DFT results

potassium aluminum tetrafluoride (KAlF4) in P4/mbm, tetragonal was studied in r²SCAN, where its magnetic moment per atom equals 0.00 μB/atom.

Within r²SCAN, CrPdKF6 in F-43m, cubic is found to have a magnetic moment per atom of 0.56 μB/atom.

Within r²SCAN+rVV10, silver antimony selenide (AgSbSe2) in Fd-3m, cubic is found to have a magnetic moment per atom of 0.00 μB/atom.

ZnCuScP2 in P-3m1, trigonal was studied in r²SCAN, where its magnetic moment per atom equals 0.00 μB/atom.

HgCeCs2I6 in Fm-3m, cubic was studied in r²SCAN+U, where its magnetic moment per atom equals 0.20 μB/atom.

Sr2MnTcO6 in P4/mmm was studied in r²SCAN+U, where its magnetic moment per atom equals 0.00 μB/atom.

scheelite-type strontium tungstate was studied in r²SCAN, where its magnetic moment per atom equals 0.00 μB/atom.

Within r²SCAN+U+rVV10, MnTl3Br5 in C2/m, monoclinic is found to have a magnetic moment per atom of 0.00 μB/atom.

Within r²SCAN, IrZrH in Cmcm, orthorhombic is found to have a magnetic moment per atom of 0.00 μB/atom.

Fe2OF4 in I222, orthorhombic was studied in r²SCAN+U, where its magnetic moment per atom equals 0.00 μB/atom.

Within r²SCAN, copper(II) tungstate (CuWO4) in P21, monoclinic is found to have a magnetic moment per atom of 0.00 μB/atom.

Within r²SCAN, K10Na5Al5H26 in Imm2 is found to have a magnetic moment per atom of 0.00 μB/atom.

TiThO4 in P21/c, monoclinic was studied in r²SCAN, where its magnetic moment per atom equals 0.00 μB/atom.

Within r²SCAN+rVV10, HAsO3 in Cm is found to have a magnetic moment per atom of 0.00 μB/atom.

Within rev-vdW-DF2, In2BeTe4 in I-4, tetragonal is found to have a magnetic moment per atom of 0.00 μB/atom.

MnKH2F6 in P-1, triclinic was studied in r²SCAN+rVV10 (remark: the magnetic order is undecided), where its magnetic moment per atom equals 0.40 μB/atom.